When an O dangling bond (backed by three Hf) near the interface of amorphous HfO2 on monolayer MoS2 (at a depth of 2.0 Å in amorphous HfO2 from interface 1) is calculated with HSE06+D3(BJ) (remark: one site in one model; shallow levels aren't counted; the carrier is trapped on other atoms nearby), the stable charge q (EF at the ML MoS2 VBM) is 0.00 e and the thermodynamically stable charge state q at EF = Ec of monolayer MoS2 is -1 e.